Calculated properties

DFT-PBEsol run on BiVSe4 (P21/m), started as P21/m finished: density = 5.624 g/cc, average nearest-neighbour interatomic distance = 2.347 Å, lattice parameter a = 5.981 Å, unit-cell parameter b = 9.611 Å, lattice constant c = 6.074 Å, conventional-cell β = 103.1 degrees
DFT-PBE run on Ti₂InCN₂ (Cm, #8), -1% uniaxial strain along [100] (remark: doubtful: the average over energy may be far from the value at the Fermi level itself, and can even change the other way) finished: average DOS within approximately ±0.4 eV of the Fermi level = 0.294 states/eV per atom
DFT-PBEsol run on simple cubic Ge finished: C44 = 11.36 GPa
MACE-MPA-0 (machine-learned potential) run on YAlN₂ (P6̄m2, #187) finished: formation energy per atom = -1.12 eV atom⁻¹